DFT results

We ran PBEsol ΔSCF on r²SCAN+rVV10 geometries on a C atom (bonded to H, O and 2 C) of intact adsorbed AlMe2(OiPr) on (101) surface of α-cristobalite SiO₂ bearing 2.4 trimethylsiloxy and 2.4 OH groups per square nanometer (adsorbed at a surface density of 0.61 × 10¹⁴ per cm²) (remark: its lab check passed, but had no case like this; one of several forms of this termination) and found that its core-level C 1s binding energy (from the vacuum level of the adsorbate-free surface, calibrated to one measured line) is 290.38 eV.